DFT results

When the reaction Sc(Me-amd)3(g) + 3/2 [AlH(CH3)2]2(g) → Al3Sc(s) + 3 CH3CHNCH3(g) + 3/2 C2H4(g) + 3 HCN(g) + 3 H2(g) + 3 CH4(g) (Me-amd: N,N'-dimethylacetamidinate) is calculated with r2SCAN+rVV10//rev-vdW-DF2 (remark: this method missed its lab check, putting depositions too far uphill), the reaction free energy at 300 °C with each gas at 1 bar is 0.45 eV and the reaction free energy at 400 °C with each gas at 1 bar is -0.96 eV.